Calculated properties

CoAs2O4 (P42/m, #84) | r2SCAN+U | one-dimensional rms displacement of Co atoms at 298 K 0.085 Å | one-dimensional rms displacement of As atoms at 298 K 0.091 Å | one-dimensional rms displacement of O atoms at 298 K 0.106 Å